First-principles data

single Al atom on free-standing monolayer 1H-WSe2 with a V_WSe3 vacancy complex (one W and three neighbouring Se, cut from the upper face) | rev-vdW-DF2 on r2SCAN+rVV10 geometries (remark: not checked against measurements; a trap on the path costs more to leave; from below, a trap on the path costs more to leave; leaving the opening costs more) | ΔE‡ for downward passage through the sheet, relative to the landing site on the upper face 0.10 eV | penetration barrier from below, relative to the landing site 0.89 eV
amorphous Ru45Ta30C25, melt-quenched | DFT-PBEsol (remark: a learned potential made the glass) | C–C distance of closest approach 2.58 angstrom | shortest C–Ta nearest-neighbor distance 2.03 angstrom | shortest C–Ru nearest-neighbor distance 1.94 angstrom | Ta–Ta distance of closest approach 2.71 angstrom | shortest Ta–Ru nearest-neighbor distance 2.44 angstrom | Ru–Ru distance of closest approach 2.40 angstrom
gaseous Hf(CH2tBu)Cl3 | PBE0-D3(BJ) | total dipole moment 1.81 D | HOMO energy level -7.88 eV | calculated H-L gap 6.20 eV | zero-point energy (ZPE) 397.0 kJ/mol | S° at T = 298 K 499 J/(mol K) | harmonic wavenumber of the most intense infrared absorption 3119 cm-1
wurtzite ZnO with Mg on 25% of the cation sites, with the dopants filling adjacent basal planes in turn, stress-free, Zn36Mg12O48 cell, uniform polarization reversal through the layered hexagonal structure | DFT (LDA) | Ps along c (ΔP/2) 84.9 μC/cm2
tetragonal ZrO2 (P42/nmc), lattice-matched to the polar phase's (001) plane under -2% biaxial strain, in its own preferred orientation by energy | DFT-PBEsol (remark: the same calculation in r2SCAN+rVV10 missed its lab check) | ΔE vs. polar Pca21 film 15.4 meV per formula unit
wurtzite GaN, substitutional Li on the Ga site, charge +1, spin 3/2, about Cs symmetry, nucleus: N with 3 Ga at 1.95 Å and 1 Li at 2.20 Å, with the most spin, mean of 3 alike | PBEsol on HSE06 geometries (remark: a lower, rearranged state exists; the ground state is unsure) | ¹⁴N isotropic hyperfine coupling constant 4.11 MHz | b(¹⁴N) in A∥ = a + 2b 5.80 MHz | ¹⁴N NQCC 0.85 MHz | net spin within the atom's Voronoi cell 0.437 electrons
clean (0001) surface of ruthenium, reaction ethanedithiol → C2H5S2* + H* (by C-H scission; ethanedithiol = 1,2-ethanedithiol), 1.01 nm² periodic slab, gas held at 10 Pa | transition-state theory on optB88-vdW//r2SCAN+rVV10 (remark: r2SCAN+rVV10 missed its lab check on sticking probabilities; with estimated vibrations) | decadic logarithm of the rate coefficient in s⁻¹ for reaction out of the adsorbed state at 250 °C 7.4
YAl3N4 in Cm, interstitial Co, an ordered alloy | r2SCAN with HSE06 band edges (remark: a lower state may be missing; a charge may not be stable) | E_ZPL (electron capture, initial charge +2) 2.34 eV | reorganization energy for electron capture by the q = +2 defect 1.26 eV | PL FWHM (300 K, electron capture, initial charge +2) 0.68 eV
the transition state in the aqueous cleavage of the Si-O bond of Si(CH3)-O at a corner of the cage Si4O6, whose other corners bear H (a cluster model of a low-k organosilicate) by water, 3 further explicit waters, in pure water, direct path with no adduct; at this point: Si-O forms, Si-O breaks and 4 H transfers | ωB97M-V/SMD//B3LYP-D4 | Si-O Wiberg bond order (bond to the leaving group) 0.40 | central Si atomic charge (IAO) 1.73 e | IAO charge on the leaving O -1.03 e | WBI(Si–O, forming) 0.55
16-formula-unit anatase TiO2 cell containing 1 substitutional Sc_Ti and 1 interstitial H_i, lowest-energy ordering sampled, stress-free Pm structure | r2SCAN+rVV10 (remark: not checked against measurements) | mean bond distance around Ti 1.944 angstrom | effective co-ordination number of titanium 5.9 | mean bond distance around Sc 2.063 angstrom | effective co-ordination number of scandium 5.9 | mean bond distance around H 0.975 angstrom | effective co-ordination number of hydrogen 1
clean (111) surface of copper, reaction HfCp(NMe2)3 → C11H22HfN3* + H* (by C-H scission; HfCp(NMe2)3 = (cyclopentadienyl)tris(dimethylamido)hafnium) at a full inhibitor layer of methanethiol (bound by MeSH → CH3S* + ½ H2; 6.1 per nm²), 1.48 nm² periodic slab model | r2SCAN+rVV10 (remark: not checked against measurements; other bonds change too; the inhibitors move aside, over an unknown barrier) | adsorbed-product state energy with respect to the isolated reactants 0.61 eV
gas-phase dissociation Zr(NMe2)2(OH) → Zr(NMe2)2 + OH | B2GP-PLYP-D3(BJ)//ωB97X-D3(BJ) (remark: not checked against measurements; a ground state's spin is unsure) | bond dissociation energy (BDE) at 0 K 5.68 eV
*CH2NH → *CH2N + *H on the Al/Sc-terminated Al3Sc(111) facet | harmonic transition-state theory on RPBE//rev-vdW-DF2 | base-10 logarithm of the forward reaction rate constant in s⁻¹ at 200 °C 0.0 | base-10 logarithm of the forward reaction rate constant in s⁻¹ at 300 °C 2.3 | base-10 logarithm of the forward reaction rate constant in s⁻¹ at 400 °C 4.0 | log10 of the site-normalized backward rate constant in s⁻¹ at unit coverages, 300 °C 1.6 | base-10 logarithm of the reactive sticking coefficient at 300 °C -4.2
InAs (F-43m) at a substitutional Zn doping level of 5.6×10²⁰ cm⁻³ (In-site dopant fraction x = 3.12%), periodically repeated neutral impurity, at the pure host's r2SCAN+rVV10 lattice constants, SOC not included | LAK on r2SCAN geometries (remark: not checked against measurements) | number of mobile holes per impurity atom 1
wurtzite AlN in P63mc, Mo on Al's site, in its lowest form at each charge | DD-r2SCAN (remark: the spin is unsure; not checked against measurements) | donor level (0/+) above Ev 4.34 eV | pressure derivative of the (+1/0) level position above the valence-band maximum 3 meV/GPa | linear pressure coefficient of E_CBM − ε(+1/0) 41 meV/GPa
H2S/Si(111):Cl, with each top-layer Si bonded to a single Cl, adsorbed as the whole molecule, 0.87 per square nanometre | HSE06-D3//r2SCAN+rVV10 (remark: not checked against measurements) | adsorption energy, negative when adsorption is favourable -0.17 eV
4H-SiC, substitutional Fe on the C site, at the 2a Wyckoff position with 4 Si nearest neighbours, average distance 1.89 Å | r2SCAN with HSE06 band edges (remark: this method missed its lab check on levels) | zero-phonon line for hole capture in charge state 0 1.73 eV | relaxation energy for hole capture in charge state 0 0.45 eV | mean energy of the phonons coupled to hole capture by a centre of charge 0 73 meV | lower bound on the Huang–Rhys factor S for hole capture in charge state 0 6.2 | ΔEb (classical, nonradiative hole capture, q = 0) 0.90 eV | emission linewidth at 300 K for hole capture by the 0 charge state 0.45 eV
amorphous Si3N4 surface with 4.3 NH2 nm⁻² and 4.3 NH nm⁻², H2 adsorbed on a full inhibitor layer of trichloro(propyl)silane (bound by Si(nPr)Cl3 + H* → SiC3H7Cl2* + HCl; 2.6 per nm²), 1.16 nm² periodic slab model | rev-vdW-DF2//r2SCAN+rVV10 (remark: r2SCAN+rVV10 missed its lab check on layers' densities and losses; one patch of a glass that a learned potential made; the slab has a lower form) | molecular ΔE_ads (negative for binding) -0.05 eV
clean ruthenium (0001) versus OH-terminated amorphous Al2O3 (7.2 OH/nm²), initial uptake of tricarbonyl(trimethylenemethane)ruthenium after the inhibitor 3-hexyne (100 Pa; a layer with a one-molecule gap in each cell wherever it stays), p_precursor = 10 Pa | transition-state theory on rev-vdW-DF2//r2SCAN+rVV10 (no better than guessing on published processes) (remark: this method missed its lab check on sticking probabilities; first steps on ideal surfaces, not a film's selectivity; one patch of a glass that a learned potential made; the limits are for a further step that takes 1 s or no time; the slab has a lower form; this approach missed its lab check on selectivity; uptake on Ru(0001) is rough) | lower limit of the common logarithm of the Ru(0001)-to-Al2O3 uptake-rate ratio at 150 °C -5.8 | lower limit of the common logarithm of the Ru(0001)-to-Al2O3 uptake-rate ratio at 250 °C -4.6 | lower limit of the common logarithm of the Ru(0001)-to-Al2O3 uptake-rate ratio at 350 °C -3.8 | maximum log10 ratio of uptake rates, Ru(0001) over Al2O3, at 150 °C (upper bound) -2.0 | maximum log10 ratio of uptake rates, Ru(0001) over Al2O3, at 250 °C (upper bound) -1.5 | maximum log10 ratio of uptake rates, Ru(0001) over Al2O3, at 350 °C (upper bound) -0.3
SiBr2I2 adsorbed on the Si-terminated TaSi2(10-12) surface | r2SCAN+rVV10//rev-vdW-DF2 (remark: the same calculation in rev-vdW-DF2 missed its lab check on binding energies) | harmonic Gibbs free energy of adsorption at 10 Pa and 200 °C 0.72 eV | harmonic Gibbs free energy of adsorption at 10 Pa and 300 °C 0.99 eV | harmonic Gibbs free energy of adsorption at 10 Pa and 400 °C 1.25 eV
freestanding (110)-oriented monoclinic Hf0.5Zr0.5O2 (P21/c) thin film with a thickness of 8 cation layers, layer-by-layer Hf/Zr alternation, 3 O per surface exchanged for F (2 F per O) in a 38 Å² cell | r2SCAN+rVV10 (remark: not checked against measurements) | cation layer 7 effective coordination number (layers numbered from the higher-vacuum-level side) 7.5 | cation layer 8 effective coordination number (layers numbered from the higher-vacuum-level side) 5.6
SiH2(NHtBu)2 adsorbed on Ge(100)-(2×1), with one Cl on each dimer atom, coverage 0.39 per nm², intact | HSE06-D3//r2SCAN+rVV10 (remark: not checked against measurements) | adsorption energy, negative when adsorption is favourable -0.54 eV
Sb_Si substitutional defect at the Σ5 (310)[001] symmetric tilt GB in NiSi2 (fluorite), replacing Si at the most open boundary site, coverage of one solute atom per 0.92 nm² | DFT-r2SCAN (remark: not checked against measurements) | segregation energy E_seg (zero: solute substituting in bulk NiSi2, negative: bound) -0.75 eV
FeSi-type RuSi, substitutional H on the Si site | r2SCAN with HSE06 band edges (remark: an unsure finite-size correction; spin-orbit coupling matters here, and is left out; may be too deep; a charge may not be stable; a less sure level; this method missed its lab check) | triple acceptor level (3-/2-) above Ev 0.51 eV | triple acceptor level (3-/2-) below Ec 0.23 eV